Cs2Rh2Sn [#166] / r2SCAN+rVV10 (remark: the magnetic order is undecided) / net magnetic moment μ 0.1 μB/atom
Er3Fe5O12 [Ia-3d] / DFT-r2SCAN / enthalpy of formation -2.6 eV per atom
Pb2Rh [#140], (100) surface / DFT-r2SCAN / workfunction 3.9 eV
AlCaPt2Si [#129] / DFT-r2SCAN / cell volume per atom 18 Å³ per atom
AgCdInPo3 [Cm] / r2SCAN+rVV10 (remark: with spin-orbit coupling) / E_compound − E_competing phases 62 meV per atom
As4BeSi2Zn [#82] / Boltzmann equation in r2SCAN / r2SCAN BTE coherent share of κ_lat at room temperature 0.15 % / anisotropy factor κ_lat(max)/κ_lat(min) at room temperature from the BTE with the r2SCAN meta-GGA 1.11 / lattice thermal conductivity along the least conductive direction at room temperature (BTE, r2SCAN) 36.45 W/m-K / mean ratio of phonon line width to phonon frequency at room temperature (DFT-BTE, r2SCAN) 0.41 % / lattice thermal conductivity (κ_xx + κ_yy + κ_zz)/3 at room temperature (r2SCAN, BTE) 39.22 W/m-K / direction-averaged κ_L (r2SCAN, 300 K, 20 nm grains) 4.42 W/m-K
InNb2Ta [#65], gap: HSE06 / an index that was given by hand (remark: with an index that was given by hand) / two-pitch best-focus delta of the mask 11.4 nm / absorber thickness for OD = 3 at λ = 193 nm 32 nm / dense-line contrast of the mask 97.0 % / film RI at 193 nm 5.20 / k_film(193 nm) 2.85
Ni3RhSi4 [Pm] / DFT-r2SCAN / compression modulus 189 GPa
Cd3Pd5 [#139], (116) surface / r2SCAN+rVV10 / workfunction 4.4 eV
RhSiY2 [#38] / DFT-r2SCAN / net magnetic moment μ 0.0 μB/atom
Al8Fe4Nb [#139] / DFT-r2SCAN / net magnetic moment μ 0.5 μB/atom
KNa2 [#164] / phonons alone in r2SCAN, at 300 K / electronic mean free path ℓ at room temperature calculated with r²SCAN 18.5 nm